formula, symmetry, system, method, remark, result
fcc palladium, -, -, rSCAN, -, N(E) within ~0.2 eV of E_F 2.112 states/eV per atom; Fermi-surface average of v_F 2.832 10⁵ m/s
SrFe2As2, I4/mmm, "(101) surface, 3.7 Å film", PBE, doubtful, calculated E_g (direct) 0.357 eV
Si2C3, C2/m, "(001) surface, 8.4 Å film", PBEsol, -, calculated energy band gap 0.00 eV
RbFe2As2, I4/mmm, -, MACE-MPA-0 (machine-learned potential), -, ΔH_f -0.27 eV/atom
IrCoAl4, P4/mmm, -, LDA, -, N(E) within ~0.4 eV of E_F 0.370 states/eV per atom
MgGeN2 (magnesium germanium nitride), P3m1, -, PBEsol, -, atomic volume 12.0 Å³/atom
WAlBi, I4mm, "neutral Al vacancy, supercell size: 27 atoms", PBE, -, N(E) within ~0.4 eV of E_F 0.466 states/eV per atom
Ta2O5 (tantalum(V) oxide), Pmmn, "(100)-oriented surface, 5.8 Å thick layer", HSE06@PBE, -, ionization potential (IP) 7.30 eV
ordered Cd0.2Zn0.8Se, R3m, "(11-20)-oriented surface, 8.2 Å thick layer", rev-vdW-DF2, -, EA 4.27 eV
InGaNAs, Pmc21, -, PBEsol, -, average nearest-neighbor distance around Ga (CN = 2) 2.036 angstrom
BiSbTe3, -, 2D sheet, PW91, -, EA 4.31 eV
ordered Zr0.5Ti0.5Si2, Amm2, "neutral Si vacancy (site 2 of 4), 30-atom cell, chemical potentials of the pure elements", r2SCAN, -, defect formation energy 1.08 eV